Computed values

1. Al4Ba(100) slab [#139], thickness t = 13.6 Å: DFT-PBE WF 3.43 eV